{"compound": "TiWAl", "space_group": "Fmm2, #42", "method": "DFT (PBEsol)", "lattice parameter a [angstrom]": 4.611, "lattice parameter b [angstrom]": 13.96, "c [angstrom]": 8.748, "theoretical density [g cm⁻³]": 9.154, "mean nearest-neighbor separation [angstrom]": 2.674, "shortest interatomic contact [angstrom]": 2.607}
{"compound": "ScGaO3", "space_group": "R32, #155", "method": "DFT (PBEsol)", "electron band mass [m0]": 0.44}
{"compound": "β-brass (CuZn)", "system": "(110) slab, 6.2 Å film", "method": "PBE+D3", "near-Fermi-level density of states (DOS, window half-width ≈ 0.2 eV) [states/eV per atom]": 0.376}
{"compound": "BaNbMnAs2", "space_group": "I-4m2, #119", "method": "PET-OMat-S (machine-learned potential)", "C44 [GPa]": 36.74}
{"compound": "Ru3RhAl4", "space_group": "Im-3m", "system": "neutral Al vacancy, 32-atom cell", "method": "r2SCAN meta-GGA", "near-Fermi-level density of states (DOS, window half-width ≈ 0.4 eV) [states/eV per atom]": 0.695}
{"compound": "L12 CoPd3", "method": "DFT (PBEsol)", "volume [Å^3/atom]": 13.7}
{"compound": "In3GaSb3P", "space_group": "Pm, #6", "method": "DFT (PBEsol)", "speed of sound (longitudinal, polycrystalline) [km/s]": 3.768, "isotropic aggregate VS [km/s]": 2.011, "elastic Debye temperature θD [K]": 213.7}
{"compound": "ZrTiS3Se", "space_group": "P3m1, #156", "system": "phosphorus on the sulfur site (site 2 of 3), 1 in 12", "method": "r2SCAN+D3(BJ)", "lattice parameter a [angstrom]": 3.564, "c [angstrom]": 11.59, "average of the 3 shortest interatomic distances from the doping site [angstrom]": 2.538, "relative change in volume per atom [%]": -1.343}
{"compound": "Ta2O5", "space_group": "Cmmm, #65", "system": "(010) slab, 13.0 Å film", "measured": "Ta2O5 (phase not stated): electron affinity 3.3 eV", "method": "DFT (PBEsol)", "electron affinity (EA) [eV]": 4.72}
{"compound": "CdHgZn2Se2Te2", "space_group": "Pmm2, #25", "method": "DFT (PBEsol)", "volume [Å^3/atom]": 28.1}
{"compound": "rock-salt PbTe", "space_group": "Fm-3m", "system": "(001) surface, 19.7 Å film", "measured": "bulk PbTe (rocksalt, Fm-3m): smallest direct gap 0.32 eV (300 K, direct)", "method": "HSE06 hybrid DFT", "calculated direct band gap [eV]": 1.542}
{"compound": "Pt", "system": "(001) slab, 11.9 Å film", "measured": "Pt (Fm-3m): mean surface energy 2.28 J/m² (at the melting point)", "method": "MS2", "remark": "doubtful: it includes the strain energy of another functional's geometry", "E_surf [J m-2]": 2.37}
{"compound": "InAl2P3", "space_group": "Pmm2, #25", "system": "neutral vacancy on the phosphorus sublattice (site 4 of 4), 24-atom cell", "method": "DFT (PBEsol)", "remark": "doubtful", "calculated largest Eg near the Fermi energy [eV]": 0.650}
{"compound": "CuSnO2", "space_group": "P4mm", "system": "sheet, 1 layer", "method": "PBE+D3(BJ)", "cleavage energy Ecl [J m-2]": 0.36}
{"compound": "B2 TiRu", "space_group": "Pm-3m", "system": "W substituting for Ti, 25% W", "method": "vdW-DF2", "remark": "doubtful", "near-Fermi-level density of states (DOS, window half-width ≈ 0.4 eV) [states/eV per atom]": 0.950}
{"compound": "Ag3In", "space_group": "P-3m1, #164", "system": "neutral antisite silver on the indium sublattice, 36-atom cell, Ag-rich", "method": "DFT (PBEsol)", "formation enthalpy [eV]": -0.15}